Computed values

Calculations on Ru2Ge (Pnma) with DFT-r2SCAN yield a magnetic moment of 0.00 μB/atom.
With DFT-r2SCAN, we obtain for Ca3Au2Ge3 (Cmcm) a magnetic moment of 0.00 μB/atom.
Calculations on In2CuLiTe4 (I-4) with HSE06+D3 yield a magnetic moment of 0.00 μB/atom.
Calculations on SnGaLa (Cmcm) with r2SCAN+rVV10 yield a magnetic moment of 0.00 μB/atom.
With r2SCAN+rVV10, we obtain for HgAg2SiSeS3 (Cm) a magnetic moment of 0.00 μB/atom.
Calculations on HfZr2Sb4 (I-42d) with r2SCAN+rVV10 yield a magnetic moment of 0.00 μB/atom.
Calculations on Mo2Pu2C3 (C2/m) with DFT-r2SCAN yield a magnetic moment of 0.00 μB/atom.
With DFT-r2SCAN, we obtain for IrMnHf2 (Fm-3m) a magnetic moment of 0.00 μB/atom.